HSE run on LuGeNO2 (Imma), on the lattice of LaGeNO2 finished: calculated E_g^dir = 2.012 eV
MS-PBEl run on Mo2Ge (P-31m, #162) (remark: doubtful: it relaxed to a cell whose proportions differ from the given one's by over 8%) finished: atomic volume = 18.3 Å³/atom
mBEEF run on K2SnH6 (Fm-3m) finished: E_form = -0.05 eV atom⁻¹
LDA run on K2GeCl6 (I4/m) finished: calculated energy band gap = 1.86 eV
r²SCAN run on VNb3 (Fm-3m) finished: electron-phonon coupling constant λ = 1.724, mean free path of electrons at 300 K = 1.729 nm
HISS run on Hf2CuPd (Fm-3m, #225) finished: atomic volume = 17.8 Å³/atom
TPSS run on Na2TlPS4 (I-42m, #121) (remark: doubtful: it includes the strain energy of another functional's geometry) finished: E_form = -0.74 eV atom⁻¹
vdW-DF-cx run on CuAl2-type In2Cu, +4.5% [001]/[100] shear strain finished: density of states within about 0.2 eV of the Fermi energy = 0.364 states/eV per atom, E_strained − E_unstrained = 2.850 meV per atom, shear stress τ = 1.198 GPa